Simulation summary

LC-ωPBE-D3(BJ)/SMD//B3LYP-D4 run on reaction of the NH2O⁻ anion with Si(OSiH3)(OH)2–OSiH3 (model compound for SiO2) that cleaves the Si–O linkage in water, 3 additional explicit H₂O, etchant at 1 mol L⁻¹, associative reaction path (remark: this method missed its lab check) finished: Gibbs energy of the reactant complex relative to the separated reactants (25 °C) = -27.0 kJ/mol, Gibbs energy of the first transition state relative to the separated reactants (Si-O forms, 25 °C) = 27.3 kJ/mol, Gibbs energy of the intermediate relative to the separated reactants (adduct, 25 °C) = -1.4 kJ/mol, Gibbs energy of the second transition state relative to the separated reactants (Si-O breaks, 25 °C) = 37.8 kJ/mol, Gibbs energy of the product complex relative to the separated reactants (25 °C) = -4.3 kJ/mol
ωB97M-V/C-PCM//B3LYP-D4 run on oxidation of the Si–Ge linkage in the SiGe model compound SiHF2–GeH3 with AcOOH in H2O, stepwise oxidative pathway, 1 M etchant, 3 added explicit waters (remark: this method missed its lab check) finished: Gibbs energy of the reactant complex relative to the separated reactants (25 °C) = 26.0 kJ/mol, Gibbs energy of the first transition state relative to the separated reactants (Si-O forms and H transfer, 25 °C) = 35.2 kJ/mol, Gibbs energy of the intermediate relative to the separated reactants (adduct, 25 °C) = 42.7 kJ/mol, Gibbs energy of the second transition state relative to the separated reactants (Ge-O forms, Si-Ge breaks, O-O breaks and H transfer, 25 °C) = 60.7 kJ/mol, Gibbs energy of the product complex relative to the separated reactants (25 °C) = -446.9 kJ/mol
DLPNO-CCSD(T)/CBS//B3LYP-D4 plus ωB97M-V/SMD solvation run on the aqueous cleavage of the Si-Si bond of Si(SiH3)2(OH)-SiH3 (a cluster model of silicon) by F⁻, 3 further explicit waters, etchant at 1 mol/L, associative path (remark: this method missed its lab check) finished: Gibbs energy of the reactant complex relative to the separated reactants (25 °C) = 21.2 kJ/mol, Gibbs energy of the first transition state relative to the separated reactants (Si-F forms, 25 °C) = 53.7 kJ/mol, Gibbs energy of the intermediate relative to the separated reactants (adduct, 25 °C) = 49.0 kJ/mol, Gibbs energy of the second transition state relative to the separated reactants (Si-Si breaks and H transfer, 25 °C) = 74.4 kJ/mol, Gibbs energy of the product complex relative to the separated reactants (25 °C) = -47.9 kJ/mol
r²SCAN-D4/SMD//B3LYP-D4 run on cleavage of the Y–O bond by HCl in water for the Y(OH)F(H2O)-OY(OH)2(H2O) cluster model of Y2O3, route starting with metal binding of the new group, in 1 M pre-associated etchant with 3 extra explicit solvent waters (remark: this method missed its lab check; includes the metal's uptake of water; the metal may hold too few waters; forms with a further bridge, which can be much lower, were left out) finished: Gibbs energy of the reactant complex relative to the separated reactants (25 °C) = -114.5 kJ/mol, Gibbs energy of the first transition state relative to the separated reactants (Y-Cl forms, 25 °C) = -97.5 kJ/mol, Gibbs energy of the intermediate relative to the separated reactants (with the bond whole and a new group other than water on the metal, 25 °C) = -130.9 kJ/mol, Gibbs energy of the second transition state relative to the separated reactants (Y-O breaks, 25 °C) = -89.2 kJ/mol, Gibbs energy of the product complex relative to the separated reactants (25 °C) = -95.6 kJ/mol